First-principles data

| crystal | space group | system | theory | remark | conduction-band effective mass [mₑ] |
|---|---|---|---|---|---|
| indium aluminum selenide (InAlSe₃) | R3m, No. 160 | 2D slab, 2 layers | TASK | doubtful | 0.47 |
| InGa3TeSe3 | Cm | sheet, 1 layer | rVV10 | - | 0.15 |
| magnesium zirconium selenide (MgZrSe₂) | P6₃/mmc, No. 194 | - | r²SCAN+D3(BJ)+SOC | - | 0.59 |
| Al₆P₅Sb | C2, No. 5 | - | PBEsol+D3(BJ) | - | 0.29 |